DFT results

AlNbF3 (Pm-3m, no. 221); r2SCAN meta-GGA; density 3.801 g/cm³; mean distance to the nearest neighbour 2.306 Å; lattice constant a 4.259 Å; mean distance from the Al site to its 12 nearest neighbours 3.012 Å
Ir2Nb3 (P4/mmm, no. 123); r2SCAN meta-GGA; density 13.41 g/cm³; mean distance to the nearest neighbour 2.791 Å; lattice constant a 2.852 Å; lattice constant c 20.19 Å; mean distance from the Nb site to its first shell of neighbours 2.909 Å
ordered Hf0.5Zr0.5Mo3N4 (Fmmm, no. 69); r2SCAN meta-GGA; density 9.283 g/cm³; mean distance to the nearest neighbour 2.124 Å; lattice constant a 6.568 Å; lattice constant b 8.733 Å; lattice constant c 11.94 Å; mean distance from the Mo site to its 6 nearest neighbours 2.212 Å
Hg2Be2S3Te (Cm); r2SCAN meta-GGA; density 6.107 g/cm³; mean distance to the nearest neighbour 2.236 Å; lattice constant a 13.26 Å; lattice constant b 3.936 Å; lattice constant c 6.800 Å; β of the conventional cell 99.92 °
Ga2ZnTi (P4/mmm, no. 123); DFT (PBEsol); density 7.182 g/cm³; mean distance to the nearest neighbour 2.734 Å; lattice constant a 3.908 Å; lattice constant c 3.825 Å; mean distance from the Ga site to its 12 nearest neighbours 2.744 Å
Pb2ZrCaO6 (F-43m, no. 216); HSE06 hybrid DFT; density 7.402 g/cm³; mean distance to the nearest neighbour 2.236 Å; lattice constant a 8.320 Å; mean distance from the Zr site to its 6 nearest neighbours 2.054 Å
Si13C (I-4m2, no. 119); r2SCAN meta-GGA; density 2.414 g/cm³; mean distance to the nearest neighbour 2.279 Å; lattice constant a 3.737 Å; lattice constant c 37.15 Å; mean distance from the Si site to its 4 nearest neighbours 2.309 Å
Ni7PdPtFe3 (Fmmm, no. 69), ordered Fmmm structure with 80% unlike-atom pairs; r2SCAN meta-GGA; density 10.37 g/cm³; mean distance to the nearest neighbour 2.514 Å; lattice constant a 7.205 Å; lattice constant b 7.227 Å; lattice constant c 21.64 Å
ordered Zr2Co2Al0.5In0.5 (C2/m, no. 12); r2SCAN meta-GGA; density 7.507 g/cm³; mean distance to the nearest neighbour 2.508 Å; lattice constant a 8.509 Å; lattice constant b 5.281 Å; lattice constant c 8.374 Å; β of the conventional cell 119.2 °
Pd2CoMn (C2/m, no. 12); DFT (PBEsol); density 10.06 g/cm³; mean distance to the nearest neighbour 2.629 Å; lattice constant a 8.716 Å; lattice constant b 2.717 Å; lattice constant c 4.634 Å; β of the conventional cell 100.7 °
Ag2ZnSiSSe3 (Cm); DFT (PBEsol); density 5.301 g/cm³; mean distance to the nearest neighbour 2.315 Å; lattice constant a 7.679 Å; lattice constant b 7.799 Å; lattice constant c 7.150 Å; β of the conventional cell 122.2 °
ordered Hf0.5Zr0.5CuGa (P-6m2, no. 187), ordered P-6m2 structure with 75% unlike-atom pairs; r2SCAN meta-GGA; density 9.127 g/cm³; mean distance to the nearest neighbour 2.559 Å; lattice constant a 4.204 Å; lattice constant c 25.50 Å